First-principles data

Formula  Symmetry  Case  Method  Remark  Result
α-cristobalite SiO2(101) with 4.9 single silanols per nm²  -  reaction O-SnBr3* + NH3 → O-SnBr2(NH2)* + HBr (co-reactant's ligand exchange; following O-H* + SnBr4 → O-SnBr3* + HBr; the grafted Sn is bonded to one O of the surface), 1.63 nm² cell  transition-state theory on rev-vdW-DF2//r2SCAN+rVV10  r2SCAN+rVV10 missed its lab check on barriers; the products lie above the transition state  log10 of the rate of crossing the barrier in s⁻¹ (from the gas at 1 Torr, per free site, 200 °C) -0.5; log10 of the rate of crossing the barrier in s⁻¹ (from the gas at 1 Torr, per free site, 300 °C) -0.3; log10 of the rate of crossing the barrier in s⁻¹ (from the gas at 1 Torr, per free site, 400 °C) -0.1; log10 of the rate constant of crossing the barrier in s⁻¹ (from the adsorbed state, 100 °C) -3.3; log10 of the rate constant of crossing the barrier in s⁻¹ (from the adsorbed state, 200 °C) 0.0; log10 of the rate constant of crossing the barrier in s⁻¹ (from the adsorbed state, 300 °C) 2.2
hydroxylated m-HfO2(-111) termination (per nm²: 2.3 terminal OH, 2.3 μ-OH, 2.3 H2O)  -  Cl atom (in Cl3Si; bonded to Si) of reacted SiCl4 (split into Cl3Si (on Hf and O) and Cl (with no bond to the surface)), surface coverage 0.76 nm⁻²  r2SCAN ΔSCF on r2SCAN+rVV10 geometries  its lab check passed, but had no case like this; other products may be lower  core-level Cl 2p3/2 binding energy (from the vacuum level of the adsorbate-free surface, calibrated to one measured line) 203.13 eV
Ir(111) (clean surface)  -  surface Ir atom (bonded to 9 Ir, and to Br of the adsorbate; 0.1 Å above the adsorbate-free surface's top heavy atom; one of 3 alike) beside intact adsorbed SiBr4, surface coverage 0.98 nm⁻²  r2SCAN+rVV10  at best metastable, as a reacted form is lower  shortest bond length Ir-Ir 2.70 Å; longest bond length Ir-Ir 2.74 Å; bond length Ir-Br (to the adsorbate) 2.51 Å
isolated slab with 8 metal-atom layers built from bulk ferroelectric Pca21 ZrO2 in the (011) orientation  -  in-plane lattice biaxially strained by -1.5%, c is the polar axis, negative face decorated with H⁺ and positive face with OH⁻, each at 1 per 37 Å²  PBEsol on r2SCAN+rVV10 geometries  not checked against measurements; the bare film is only metastable  energy change from the bare film (per pair of charges put on the faces, taking up H2O, negative if favorable) -3.269 eV
wurtzite GaN  P63mc  Sc on Ga's site next to a vacancy of Ga, in its lowest form at each charge  r²SCAN  not checked against measurements  transition level above valence band (-1/-2) 1.37 eV; pressure coefficient of the transition level's height above the valence band (-1/-2) 3 meV/GPa; pressure coefficient of the transition level's depth below the conduction band (-1/-2) 32 meV/GPa
non-crystalline In-Ga oxide of metal composition In:Ga = 3:1  -  In atom (bonded to 5 O; to 6 O without the defect; 2.62 Å from the defect) at interstitial H (charge +1; as a hydroxyl; nearest metals In at 2.6 Å, In at 2.6 Å, In at 2.6 Å, In at 2.8 Å and In at 3.2 Å)  r²SCAN  not checked against measurements; a learned potential made the glass; includes a lasting rearrangement of the glass; without the cell's charged background, about 0.2 eV higher per unit of positive charge; with the core hole its sign may differ  initial-state In 1s binding-energy shift (relative to its element's mean in the defect-free film) 0.21 eV; initial-state In 1s binding-energy shift (relative to the same atom without the defect) 0.29 eV
amorphous In-Ga-Zn oxide (In:Ga:Zn = 1:2:1)  -  O atom (bonded to 1 In, 1 Ga and 1 Zn; 2.68 Å from the defect) at an O vacancy (charge +2; the missing O was bonded to 1 In, 1 Ga and 1 Zn; nearest metals In at 2.1 Å, Zn at 2.3 Å, Ga at 2.6 Å, Ga at 3.7 Å and Ga at 3.9 Å)  r²SCAN  such values missed their lab check; a learned potential made the glass  quadrupole coupling C_Q of ¹⁷O 5.24 MHz; field-gradient asymmetry η 0.64
amorphous Al2O3 (7.2 F nm⁻²)  -  ligand transfer F* + HCOOH → HCOO* + HF, which hands HCOO to a top Al atom (originally bonded to 2 O and 2 F), 1.11 nm^2 surface supercell  RPBE//r2SCAN+rVV10  not checked against measurements; one patch of a glass that a learned potential made; the ligand ends on another atom; the surface is metastable, as it has a lower form  reaction energy (from the separated reactants to the separated products) 0.38 eV
beta-gallia  -  complex formed by O-site C and Ga-site Li, charge +1, spin 1/2, on the Ga site with 6 O at a mean 2.00 Å and the O site with 4 Ga at a mean 2.01 Å, about Cs symmetry, nucleus: Ga with 3 O at 1.83 to 1.84 Å and 1 C at 2.01 Å, 2.01 Å from the atom with the most spin  HSE  this charge is never the stable one; the isotropic part lacks core polarization  isotropic ⁶⁹Ga hyperfine coupling a 395 MHz; axial ⁶⁹Ga hyperfine coupling b (A∥ = a + 2b) 18.4 MHz
initially bare tetragonal SrTiO3(001), TiO2-ended, after replacing 2.5 O per nm² by 2 Cl each  -  1.21 nm² cell  HSE06//r2SCAN+rVV10  -  shift of the vacuum level from the unmodified surface (against the potential deep in the slab) 1.80 eV
zincblende aluminium arsenide  F-43m, cubic  complex formed by As-site C and As-site O, charge 0, Cs symmetry, atom: the defect's O, with 3 Al as neighbours  r²SCAN  further local modes may be missing  single-atom (Einstein) wavenumber (stiffest axis, with all other atoms held) 421 cm-1; single-atom (Einstein) wavenumber (middle axis, with all other atoms held) 410 cm-1; single-atom (Einstein) wavenumber (softest axis, with all other atoms held) 309 cm-1
a-In–Ga–Zn–O with cation ratio In:Ga:Zn = 1:4:1  -  O atom (bonded to 1 In and 2 Ga; 2.95 Å from the defect) at an O vacancy (charge +2; the missing O was bonded to 3 Ga; nearest metals Ga at 2.4 Å, Ga at 2.7 Å, Ga at 2.9 Å, Ga at 3.3 Å and Ga at 3.5 Å)  r²SCAN  not checked against measurements; a learned potential made the glass; without the cell's charged background, about 0.2 eV higher per unit of positive charge; with the core hole its sign may differ  initial-state O 1s binding-energy shift (relative to its element's mean in the defect-free film) -0.36 eV; initial-state O 1s binding-energy shift (relative to the same atom without the defect) 0.05 eV
Zn and Sn co-doped wurtzite AlN (8.33% and 8.33% of cation sites, respectively)  -  unstressed, one Al40Zn4Sn4N48 SQS, +P to −P along the lowest unconstrained path located, 48 f.u. switched  HSE06 on r2SCAN+rVV10 geometries  -  calculated band gap (at the transition state) 3.36 eV
a-In–Ga–Zn–O with cation ratio In:Ga:Zn = 1:1:4  -  Ga atom (bonded to 5 O; 3.89 Å from the defect) at an O vacancy with one H 4.2 Å away (charge -1; as H on metal; the missing O was bonded to 1 In and 3 Zn; the metals nearest to the vacant site are Ga at 1.5 Å, In at 1.8 Å, Zn at 2.5 Å, Zn at 2.6 Å and Zn at 3.3 Å)  LAK on r2SCAN geometries  such values missed their lab check; a learned potential made the glass; metals trap two of the electrons, and in HSE06 such forms are almost never as stable as charge +1  quadrupole coupling C_Q of ⁷¹Ga -15.8 MHz
amorphous In-Ga-Zn oxide (In:Ga:Zn = 2:1:3)  -  In atom (bonded to 6 O at 2.05 to 2.37 Å), defect-free, quenched sample 6  HSE06 on r2SCAN geometries  such values missed their lab check, which had only other elements; a learned potential made the glass  quadrupole coupling C_Q of ¹¹⁵In 270 MHz
zincblende SiGe  -  Si-site Zn, an ordered alloy, charge -1, spin 1/2, about Cs symmetry, nucleus: Ge with 4 Si at 2.40 to 2.41 Å, 3.89 Å from the atom with the most spin  HSE  probably depends on the cell's size  net spin on the atom (in its Voronoi cell) 0.029 electrons; net s spin on the atom (in its PAW sphere) 0.001 electrons; net p spin on the atom (in its PAW sphere) 0.018 electrons; net d spin on the atom (in its PAW sphere) 0.001 electrons
clean AlN(10-10)  -  ordered monolayer of the alcohol C12H26O (R-OH → RO* + H*, R = dodecyl, H* on a surface anion), Γ = 2.59 molecules nm⁻², 2/cell  r2SCAN+rVV10 on rev-vdW-DF2 geometries  not checked against measurements  reaction energy per molecule (from the uncoated surface and the gas, negative if favourable) -4.26 eV
clean amorphous InGaZnO4 after addition of HF at 6.0 nm⁻²  -  recoil ejection of F from the surface, F launched straight out along the surface normal, 1×F-Zn + 1×F-In bonds, 0.38 Å under the highest atom, A = 1.16 nm², T = 0 K  r2SCAN molecular dynamics  not checked against measurements; a learned potential made the glass  outward kinetic energy left to the F once it has escaped (estimated after a recoil of 6.466 eV) 0.43 eV; outward kinetic energy left to the F once it has escaped (estimated after a recoil of 8.329 eV) 2.24 eV
the aqueous oxidation of the Si-Si bond of SiH(SiH3)F-SiH3 (a cluster model of silicon) by H2O2 with HCl  -  3 further explicit waters, etchant at 1 mol/L, its parts already together, multistep oxidation  ωB97M-V/C-PCM//B3LYP-D4  this method missed its lab check  Gibbs energy barrier at 25 °C (largest rise from the reactants or any minimum reached first) 108.7 kJ/mol; log10 of the Eyring rate per bond in s⁻¹ (25 °C, 1 mol/L of preassociated etchant) -6.2
hexagonal Ru (elemental ruthenium)  P6_3/mmc, hexagonal  freestanding (0001) thin film (t = 2.99 nm), slab of 14 atomic layers, ordered H adlayer (7.9 atoms/nm²) on the top surface, 300 K, transport along [11-20], projected onto atomic spheres  r²SCAN  -  share of the ballistic conductance carried by surface states (over 75% of their weight within 5 Å of the surface) 3 %
inward diffusion of F at the Ni-terminated δ-Ni2Si(100) surface  -  axes b < a < c, 1.9 F atoms/nm², from its most stable site on the surface to that up to 2.15 Å deep  r2SCAN+rVV10 on rescaled rev-vdW-DF2 geometries  not checked against measurements; the saddle leads to a state with a displaced host atom  overall barrier (without zero-point energy) 3.92 eV
reaction Hf(CpH)(NH2)Cl2* → Hf(CpH)Cl2* + NH2* on Hf/N-terminated HfN(100)  -  -  harmonic transition-state theory on rev-vdW-DF2  this method missed its lab check on barriers  log10 of the forward rate constant in s⁻¹ (200 °C) 4.9; log10 of the forward rate constant in s⁻¹ (300 °C) 6.3; log10 of the forward rate constant in s⁻¹ (400 °C) 7.3; log10 of the backward rate constant in s⁻¹ (300 °C, per site at unit coverages) 10.0
non-crystalline In-Ga oxide of metal composition In:Ga = 1:2  -  Ga atom (bonded to 4 O; 3.25 Å from the defect) at interstitial H (charge -1; as H on metal; nearest metals In at 1.8 Å, Ga at 1.9 Å, Ga at 2.6 Å, In at 2.7 Å and Ga at 3.2 Å)  r²SCAN  not checked against measurements; a learned potential made the glass; usually not the lowest form at this charge; without the cell's charged background, about 0.2 eV higher per unit of positive charge; with the core hole its sign may differ  initial-state Ga 1s binding-energy shift (relative to its element's mean in the defect-free film) -0.07 eV; initial-state Ga 1s binding-energy shift (relative to the same atom without the defect) -0.24 eV
initially unpassivated aluminum (100) surface with bromine adsorbed to an areal density of 6.3 atoms/nm²  -  removal of one surface atom as AlBr3(g), 1.27 nm^2 surface supercell  rev-vdW-DF2//r2SCAN+rVV10  not checked against measurements; a rebuilt layer, which a real surface needn't reach; an upper bound  removal energy (at the easiest site found, with any ligands taken from the surface) 1.73 eV